Cd5 S1 Se2 Te3 Zn1 (Cm) by mBEEF (remark: doubtful: it includes the strain energy of another functional's geometry) → E_mix (ref. Cd5ZnS4Se2 and Cd5ZnTe4Se2, both Cm) 10.72 meV/atom